HSE06 on r2SCAN geometries run on InGaZnO4 in a low-density amorphous state at 4.75 g/cm³, O atom (bonded to 1 In, 1 Ga and 2 Zn; 2.68 Å from the defect) at an O vacancy holding one H (charge +1; as H on metal; the missing O was bonded to 1 In, 1 Ga and 2 Zn; nearest metals Zn at 1.7 Å, Zn at 1.9 Å, Ga at 2.2 Å, In at 2.5 Å and Zn at 3.1 Å) (remark: such values missed their lab check; a learned potential made the glass) finished: NQCC C_Q for ¹⁷O = 2.68 MHz
rev-vdW-DF2 run on CH2NH2* on Co/Si-terminated CoSi2(110) (remark: this method missed its lab check) finished: energy of formation from CH4(g), NH3(g) and H2(g) = 0.18 eV
PBEsol + dilute-defect thermodynamics run on Al3Ni (Pnma), 0.2 at% Ni above stoichiometry (remark: the same calculation in r2SCAN missed its lab check on diffusion in compounds; a lower path may exist) finished: effective activation energy of Ni vacancy diffusion along the c axis at 300 °C (formation + migration) = 4.47 eV, Ea = E_f + Em for diffusion along [001] mediated by Al antisite-vacancy pairs at 300 °C, effective value = 7.25 eV, Ea = E_f + Em for diffusion along [001] mediated by Ni antisite-vacancy pairs at 300 °C, effective value = 2.28 eV
r²SCAN run on V_O in the a-SiO2/Mo(110) stack (two Mo(110) electrodes, O excess of 1.8 nm⁻²), interface 2, 1.6 Å from the electrode's outermost plane, site bonded to 3 Mo and 1 Si, 8.9×10¹³ /cm² (remark: one site in one model; only metastable here; includes a wider rearrangement of the stack; not checked against measurements) finished: defect formation energy for electrons exchanged with the electrode Fermi level, with respect to O2 molecules = 4.48 eV, ΔE(O at this site → O interstitial inside the metal electrode), negative if downhill = 3.52 eV